Q: What does ωB97M-V//ωB97X-D3(BJ) give for gaseous SbCl2(NEtMe) (name: dichloro(ethylmethylamido)antimony)?
A: The N 2p contribution to the hole orbital after ionisation without geometry relaxation is 68 %, the H 1s contribution to the hole orbital after ionisation without geometry relaxation is 12 %, the C 2p contribution to the hole orbital after ionisation without geometry relaxation is 8 %, the Cl 3p contribution to the hole orbital after ionisation without geometry relaxation is 6 % and the RMS radius of the orbital vacated by vertical ionization is 1.7 Å.

Q: What does ωB97M-V//ωB97X-D3(BJ) give for gaseous GaCl2(iPr-amd) (name: dichloro(N,N'-diisopropylacetamidinato)gallium)?
A: The N 2p contribution to the hole orbital after ionisation without geometry relaxation is 85 %, the C 2p contribution to the hole orbital after ionisation without geometry relaxation is 8 % and the RMS radius of the orbital vacated by vertical ionization is 1.9 Å.

Task: estimate the ωB97M-V//ωB97X-D3(BJ) result for gaseous Ni(OH)(iPr-amd) (name: (N,N'-diisopropylacetamidinato)(hydroxo)nickel).
Answer: N 2p contribution to the hole orbital after ionisation without geometry relaxation 78 %, C 2p contribution to the hole orbital after ionisation without geometry relaxation 7 %, Ni 3d contribution to the hole orbital after ionisation without geometry relaxation 6 % and RMS radius of the orbital vacated by vertical ionization 1.9 Å